At the HSE level, the C-vacancy pair (CN–VN) in hexagonal boron nitride (at the measured lattice, charge +1, spin 1/2, about Cs symmetry, nucleus: N with 3 B at 1.41 to 1.49 Å, 2.5 Å from the atom with the most spin) shows a smallest-magnitude principal value of the ¹⁴N hyperfine tensor of -0.78 MHz, a ¹⁴N A-tensor eigenvalue of intermediate magnitude of -1.40 MHz, a principal ¹⁴N hyperfine coupling constant of largest magnitude of 8.22 MHz and a core spin-polarisation contribution to the ¹⁴N Fermi contact term of -3.16 MHz.
According to HSE, the Zn-Zr pair (ZnAl–ZrAl) in aluminum nitride (AlN) (charge -1, spin 1/2, about Cs symmetry, nucleus: N with 3 Al at 1.84 to 1.87 Å and 1 Zr at 2.13 Å, 2.13 Å from the atom with the most spin, mean of 2 alike) has a smallest-magnitude principal value of the ¹⁴N hyperfine tensor of 2.15 MHz, a ¹⁴N A-tensor eigenvalue of intermediate magnitude of -2.59 MHz, a principal ¹⁴N hyperfine coupling constant of largest magnitude of -3.15 MHz and a core spin-polarisation contribution to the ¹⁴N Fermi contact term of -0.75 MHz.